Calculations on an O atom (bonded to 1 In, 1 Ga and 1 Zn at 1.86 to 2.08 Å) in InGaZnO4 in a low-density amorphous state at 4.75 g/cm³ (sample 8, generated by quenching, no defect introduced) with HSE06 on r²SCAN geometries (remark: such values missed their lab check; a learned potential made the glass) yield a ¹⁷O quadrupole coupling C_Q (eQV_zz/h) of 6.32 MHz.